First-principles data

Formula	Symmetry	Case	Theory	Remark	Result
α-cristobalite SiO$_{2}$(101) surface with 4.9 single silanol groups per nm²	-	band of the Si-O stretch of OH bonded to Hf and Si (mixed with the motion of the slab's own bonds; one mode per cell) at the reacting site before the step O-HfCl3* + H2O → O-HfCl2(OH)* + HCl (earlier: HfCl4 binds at O-H and loses Cl as HCl), cell area 1.6 nm²	r2SCAN+rVV10	not checked against measurements; less sure, as it couples to atoms that were held	IR intensity per cell with the field normal to the surface 36 km/mol
amorphous InGaZnO4	-	O atom (bonded to 1 In, 1 Ga and 2 Zn; 3.35 Å from the defect) at an O vacancy (charge +2; the missing O was bonded to 1 In and 2 Ga; nearest metals In at 2.1 Å, Ga at 2.6 Å, Ga at 2.7 Å, Ga at 2.8 Å and Zn at 3.0 Å)	DFT-r2SCAN	not checked against measurements; a learned potential made the glass; includes a lasting rearrangement of the glass; without the cell's charged background, about 0.2 eV higher per unit of positive charge; with the core hole its sign may differ	initial-state O 1s core-level binding energy shift relative to the O average in the defect-free film 0.53 eV; initial-state O 1s core-level binding energy shift relative to the same atom in the defect-free structure 0.05 eV
beta-Si3N4	P63/m	interstitial O, charge -1, spin 1/2, about Cs symmetry, nucleus: Si with 4 N at 1.74 Å, 3.06 Å from the atom with the most spin	r2SCAN on HSE06 geometries	this charge is never the stable one; the isotropic part lacks core polarization	isotropic hyperfine constant a(²⁹Si) -0.97 MHz; ²⁹Si dipolar hyperfine coupling T (A∥ = a$_{iso}$ + 2T) -0.54 MHz
bare Mo(110) slab	-	reaction CF3C2H4SH → C3H4F3S* + H* (by C-H scission), 1.12 nm² slab cell, gas phase at 10 Pa	transition-state theory on optB88-vdW//r2SCAN+rVV10	r2SCAN+rVV10 missed its lab check on sticking probabilities; assumes that the H is carried off; with estimated vibrations	log10 of the site-normalized net reaction rate in s⁻¹ at 150 °C, with competing channels neglected 4.3; log10 of the site-normalized net reaction rate in s⁻¹ at 250 °C, with competing channels neglected 4.3; log10 of the site-normalized net reaction rate in s⁻¹ at 350 °C, with competing channels neglected 4.3; log10 of the site-normalized net reaction rate in s⁻¹ at 450 °C, with competing channels neglected 4.2
Si(100)-(2×1) with two Cl per dimer, one on each dimer atom	-	B2H6 adsorbed, 1.18 nm² supercell	HSE06-D3(BJ)//r2SCAN+rVV10	not checked against measurements	molecular adsorption energy (negative if bound) -0.20 eV
Ru(0001), with a full layer of H in fcc hollows	-	Si atom (in I3Si; bonded to 3 I, and to Ru of the surface) of reacted SiI4 (split into I3Si (on Ru) and I (on Ru)), coverage 0.99 per nm²	r2SCAN on r2SCAN+rVV10 geometries	other products may be lower	Si Bader charge (ground state) 1.47 e; QTAIM charge of Si in the presence of the core hole, including the hole's charge 0.38 e; increase in the adsorbate's Bader electron population with the core hole (an overestimate of the charge transfer) 1.07
InMe3 adsorbed on chlorinated monoclinic HfO2(-111), with 2.3 terminal Cl and 6.9 bridging Cl per nm²	-	coverage 0.76 per nm², reacted: split into InCH3 (unbound) and C2H6 (unbound), 2 In-C bonds opened and 1 C-C bond formed	r2SCAN+rVV10	not checked against measurements; other products may be lower	E$_{ads}$ for reactive adsorption from the gas phase (negative if exothermic) -0.60 eV
MeSO3H adsorbed on hydroxylated α-Al2O3(0001), with 15.3 bridging OH per nm²	-	coverage 0.73 per nm², reacted: split into CH3SO3 (unbound) and H (on O), 1 O-H bond opened	HSE06-D3//r2SCAN+rVV10	not checked against measurements; other products may be lower	E$_{ads}$ for reactive adsorption from the gas phase (negative if exothermic) -1.59 eV
the gas-phase dissociative electron attachment e⁻ + NbO(OMe)2 → NbO(OMe) + OCH3⁻	-	-	CCSD(T)//ωB97X-D3(BJ)	not checked against measurements; some of this molecule's thresholds have a large triples correction	reaction threshold energy from thermochemistry at 0 K 3.49 eV
amorphous Si$_{36}$N$_{22}$C$_{28}$H$_{54}$ (SiCN:H, [H] = 39 at.%)	-	reaction Si-CH3 + H2O → Si-OH + CH4 of one molecule with one Si-CH3 bond, lowest value found among bonds of this type	r2SCAN on r2SCAN+rVV10 geometries	barely checked against measurements; the glass is a bond-switching model; probably about 0.2 eV too low, to judge by coupled cluster on molecules	E(TS) − E(free molecule) − E(empty glass) 1.53 eV
twofold-coordinated O with a dangling bond (bonded to two Al) near the a-Al$_{2}$O$_{3}$/monolayer-MoS$_{2}$ interface	-	1.2 Å into the a-Al$_{2}$O$_{3}$ from interface 1	TASK	one site in one model; the defect moves or rebonds away from this site; includes a wider rearrangement of the stack; not converged with the cell's size; its depth differs with its charge; the same calculation in HSE06 missed its lab check	energy separation from the monolayer MoS$_{2}$ VBM up to the (+1/-1) transition level 0.29 eV